## C₃Ge₂Sn₅ (No. 156), neutral missing Sn atom (v_Sn) (site 5 of 5), calculated in a cell of 30 atoms
optB88-vdW results
density of electronic states g(E) within roughly 0.4 eV on either side of the Fermi level: 0.188 states/eV per atom

## BaNiO₅Yb₂ (No. 71), (100) facet, t_film = 3.7 Å
DFT (PBEsol) results
remark: 4f moments left out
maximum site-projected spin moment: 1.452 Bohr magnetons